DFT results

compound; space group; case; method; remark; result
Ag₂GeTe₃ (010); Cmc2₁, orthorhombic; 3.8 Å film; r²SCAN; -; CBM depth below vacuum 3.93 eV
Ag₃Nb₂Pd₅Pt₂; Cm, monoclinic; -; HSE06; -; calculated VBM–CBM gap 0.00 eV
AuMg₃Zn₂; P4/mmm, tetragonal; -; HSE06; doubtful: it includes the strain energy of another functional's geometry; ΔH_f -0.24 eV/atom
Mn2GaGe; I4mm; -; MACE-MPA-0 (machine-learned potential); -; "Hill-averaged shear modulus G_H 63.18 GPa; VRH-averaged elastic modulus E 157.8 GPa; elastic constant C11 172.7 GPa; elastic constant C12 35.04 GPa; elastic constant C13 87.47 GPa; elastic constant C33 203.1 GPa"
FeMn₃Ni₆Pt₂; Pmm2, orthorhombic; neutral Ni-site vacancy (site 3 of 3), 24-atom cell; GGA-PBEsol; -; "average outward breathing displacement of the defect's nearest neighbours -0.016 Å; max. displacement of host atoms 0.091 Å"
LaPt; Cmcm, orthorhombic; neutral La-site vacancy, 24-atom cell; GGA-PBEsol; -; near-Fermi-level density of states (DOS, window half-width ≈ 0.4 eV) 0.643 states/eV per atom
AlInO₃; Pnma, orthorhombic; -; TASK; -; calculated VBM–CBM gap 4.17 eV
Cs2VCl4Br2; I4/mmm; Sr substituting for Cs, 1 in 8; r²SCAN; doubtful: the reference from which the result counts may be unsound; substitution energy E_sub -3.07 eV
K2TlPO4; Imm2; -; LDA; doubtful: it includes the strain energy of another functional's geometry; ΔH_f -2.22 eV/atom
NbNi₃ (10-10); P6₃/mmc, hexagonal; 8.8 Å film; GGA-PBEsol; -; work function Φ 4.55 eV
ordered AgTe₀.₅S₀.₅ (110); Cmc2₁, orthorhombic; 12.2 Å film; GGA-PBEsol; -; "avg. NN distance r_NN 2.497 Å; separation of the film's two opposite outermost atomic planes 10.46 Å; minimum distance between any two atoms 2.404 Å"
ordered PbS₀.₂Se₀.₄Te₀.₄; Imm2, orthorhombic; -; HSE06; -; calculated direct gap E_g,dir 0.819 eV
AlB₂ (10-11); P6/mmm, hexagonal; 14.2 Å film; optB88-vdW; -; work function Φ 4.37 eV
CrFeGaMn; F-43m, cubic; Cd-on-Mn substitution, 1 in 8; r²SCAN; doubtful; "near-Fermi-level density of states (DOS, window half-width ≈ 0.4 eV) 1.058 states/eV per atom; spin polarization P close to the Fermi level -41.52 %; net spin magnetization integrated over the cell 15.01 μB; maximum spin magnetic moment on a single atom 2.794 μB"
LaPt₂Zn₄ (100); P4₂/mnm, tetragonal; 11.3 Å film; HSE06; -; work function Φ 3.98 eV
KNaSr2Br6; R3; -; PBEsol+D3; -; ΔH_f -2.31 eV/atom
BiPt₂Sn; -; (001)-cut slab, about 15 Å thick ({10-10} on the underlying hexagonal axes), with Sb for the outermost Bi; N12; doubtful; near-Fermi-level density of states (DOS, window half-width ≈ 0.2 eV) 0.482 states/eV per atom
Ba2Au3Zn4Ge; P-4m2; -; r²SCAN; -; near-Fermi-level density of states (DOS, window half-width ≈ 0.4 eV) 0.439 states/eV per atom
Ba₅Ca; P-62m, hexagonal; -; LDA; -; ΔH_f 0.01 eV/atom
Hf₂N₇TiZr₄; Cm, monoclinic; neutral Zr-site vacancy (site 4 of 4), 42-atom cell; GGA-PBEsol; -; near-Fermi-level density of states (DOS, window half-width ≈ 0.4 eV) 0.313 states/eV per atom
Ca2VO4; Pbam; (010) surface, 4.6 Å film; HSE06; -; "avg. NN distance r_NN 1.993 Å; separation of the film's two opposite outermost atomic planes 3.243 Å; minimum distance between any two atoms 1.828 Å"
K₃NbO₂S₂; Fmm2, orthorhombic; -; HISS; -; "calculated direct gap E_g,dir 4.960 eV; hole conductivity effective mass (directional harmonic mean) 1.993 mₑ"
AlNO₂Zn₂; Cmc2₁, orthorhombic; -; MACE-MPA-0 (machine-learned potential); without LO-TO splitting; highest optical phonon frequency at Γ 736 cm-1
Ni₃Sn (10-10); P6₃/mmc, hexagonal; 4.5 Å film; PET-OMat-S (machine-learned potential); -; E_surf 1.28 J m-2